Computed values

[r²SCAN] interstitially incorporated Sn in H-containing amorphous SiBCN (8% H), mean over cells' lowest sites (remark: not checked against measurements; the glass is a bond-switching model; the guest binds to a flaw of the glass in some cells; a charge between them is left out, as it didn't stay on the guest): (0/+2) defect level above the top of the valence band = 0.46 eV
[PBEsol on rescaled r2SCAN geometries] Si2Zr in Cmcm, isolated [001] nanowire with a diameter of 0.84 nm, made, 12 atoms per repeat, as Zr4Si8, 300 K, current along the wire (remark: not checked against measurements): ballistic conductance = 2.98 G₀, ballistic conductance per unit area = 0.429 ×10¹⁵ S/m², ballistic conductance per area normalized to the bulk value = 1.14, ratio of electrical conductivity to that of the bulk for a common constant relaxation time = 0.418, percentage of ballistic conductance carried by majority-spin electrons = 51 %